Calculated properties

## NbW2S6, ultrathin sheet, both in-plane lattice constants changed by -2%
GFN1-xTB (tight binding) results
density of states within about 0.2 eV of the Fermi level: 0.627 states/eV per atom
energy relative to the unstrained cell: 8.352 meV/atom
mean in-plane stress, positive in tension: -2.352 N/m

## RuNbO4 in Cmmm
DFT-PBE results
density of states within about 0.2 eV of the Fermi level: 0.639 states/eV per atom

## WNbCrN3 in Imm2
optB88-vdW results
density of states within about 0.2 eV of the Fermi level: 0.403 states/eV per atom
spin polarisation near the Fermi level: 26.37 %
largest spin moment on one atom: 2.595 μB

## WMoN2 in P-3m1, +3% uniaxial strain along [0001]
DFT (LDA) results
density of states within about 0.2 eV of the Fermi level: 0.490 states/eV per atom
mean Fermi velocity: 6.906 10⁵ m/s